DFT results

A metal with a share of the trapped electrons at an O vacancy holding one H (charge -1; with two electrons trapped on metals) in amorphous In-Ga oxide (In:Ga = 1:5) was studied in DFT (r2SCAN) (remark: such values missed their lab check, which had only other elements; a learned potential made the glass; some sites may ionize in a larger cell; some sites include a lasting rearrangement of the glass; most sites are probably less stable than at charge +1), where its absolute value of C_Q(¹¹⁵In), averaged over 13 In-occupied sites equals 313 MHz, its minimum magnitude of the ¹¹⁵In quadrupolar coupling constant C_Q over 13 In sites equals 112 MHz, its largest absolute ¹¹⁵In quadrupole coupling constant C_Q among 13 sites where the atom is In equals 459 MHz and its ¹¹⁵In C_Q magnitude std. dev. (1σ, 13 In sites) equals 84 MHz.
Within LAK on r2SCAN geometries, a metal with a share of the trapped electrons at interstitial H (charge -1; with two electrons trapped on metals) in amorphous In-Ga-Zn oxide (In:Ga:Zn = 4:1:1) (remark: such values missed their lab check, which had only other elements; a learned potential made the glass; some sites may ionize in a larger cell; some sites aren't minima in HSE06; most sites include a lasting rearrangement of the glass; most sites are probably less stable than at charge +1) is found to have an absolute value of C_Q(¹¹⁵In), averaged over 46 In-occupied sites of 268 MHz, a minimum magnitude of the ¹¹⁵In quadrupolar coupling constant C_Q over 46 In sites of 71 MHz, a largest absolute ¹¹⁵In quadrupole coupling constant C_Q among 46 sites where the atom is In of 447 MHz, a ¹¹⁵In C_Q magnitude std. dev. (1σ, 46 In sites) of 79 MHz, a ¹¹⁵In NMR quadrupolar coupling magnitude abs(C_Q), averaged over the 13 sites with 3 In–O bonds each of 315 MHz and a ¹¹⁵In NMR quadrupolar coupling magnitude abs(C_Q), averaged over the 23 sites with 4 In–O bonds each of 257 MHz.
Within HSE06 on r2SCAN geometries, the nearest metal to an H on metal at interstitial H (charge -1) in In2O3 in the amorphous state (remark: such values missed their lab check, which had only other elements; a learned potential made the glass; some sites aren't minima in HSE06; some sites include a lasting rearrangement of the glass; most sites probably have a lower form) is found to have a site-averaged ¹¹⁵In quadrupolar coupling magnitude abs(C_Q) over 3 sites bonded to 6 O and 1 H of 197 MHz.
Within LAK on r2SCAN geometries, a metal with a share of the trapped electrons at an O vacancy holding one H (charge -1; with two electrons trapped on metals) in amorphous In-Ga-Zn-O (In:Ga:Zn = 2:1:2) (remark: such values missed their lab check, which had only other elements; a learned potential made the glass; most sites may ionize in a larger cell; some sites aren't minima in HSE06; some sites include a lasting rearrangement of the glass; most sites are probably less stable than at charge +1) is found to have a site-averaged ¹¹⁵In quadrupolar coupling magnitude abs(C_Q) over 3 sites bonded to 4 O and 1 H of 235 MHz and a ¹¹⁵In NMR quadrupolar coupling magnitude abs(C_Q), averaged over the 5 sites with 5 In–O bonds each of 252 MHz.